dissociation of adsorbed CHOH into adsorbed COH and H on the Ni/Si-terminated NiSi(111) surface; harmonic transition-state theory on r2SCAN+rVV10//rev-vdW-DF2 (remark: the same calculation in rev-vdW-DF2 missed its lab check on barriers); log10 of the rate constant of the forward reaction in s⁻¹ at 200 °C: 2.9; log10 of the rate constant of the forward reaction in s⁻¹ at 300 °C: 4.8; log10 of the rate constant of the forward reaction in s⁻¹ at 400 °C: 6.1; log10 kb (s⁻¹ per site, unit coverages) at 300 °C: 5.3
bare Ru(0001), reaction Ta(NMe2)5 → C10H29N5Ta* + H* (by C-H scission; Ta(NMe2)5 = pentakis(dimethylamido)tantalum) at a full inhibitor layer of bis(dimethylamino)dimethylsilane (bound by SiMe2(NMe2)2 → SiC6H17N2* + ½ H2; 1.9 per nm²), less one molecule per cell,, 1.57 nm² cell; r2SCAN+rVV10; reacting C–H bond distance at the saddle point: 1.58 Å; reacting H–Ru bond distance at the saddle point: 1.71 Å; reacting C–Ru bond distance at the saddle point: 2.38 Å
aqueous-phase conversion of [TeOF3(OH)2]⁻ to [TeOF4(OH)]⁻ by HF with release of H2O; r2SCAN-D4/SMD//B3LYP-D4 with 12 explicit outer waters (remark: not checked against measurements, and ωB97M-V/SMD's mean absolute error on binding constants is 1.8 log units); log K value for the reaction at 25 °C: -2.6
the reaction RhF* → Rh* + F* on Si-terminated MnP-type RhSi(011) (axes b < a < c); rev-vdW-DF2 (remark: this method puts whole depositions too far uphill; a bond is so stretched that an adsorbate may be little more than its pieces); reaction energy with each species adsorbed separately: -0.84 eV